Calculated properties

Formula  Space group  Method  Bulk modulus [GPa]
Zn3CdSSe2Te  Ima2  Stillinger-Weber (force field)  72
V2Au  Fmmm  PET-OMat-S (machine-learned potential)  168
Ba₂RhAgN  P4/mmm, #123  optB88-vdW  59
RbNbI₂Cl₄  P1̄, #2  DFT-r2SCAN  9